Simulation summary

In₂O₃ (diindium trioxide) (space group No. 36), -3% equibiaxial strain in (001)
functional: GW (G0W0 from HSE06)
calculated band-gap energy: 3.52 eV
experiment: unstrained In2O3 (bixbyite): optical gap = 3.7 eV (onset of strong direct absorption, not the fundamental gap, optical absorption)

ReV (space group No. 221)
functional: revTPSS
calculated band-gap energy: 0.00 eV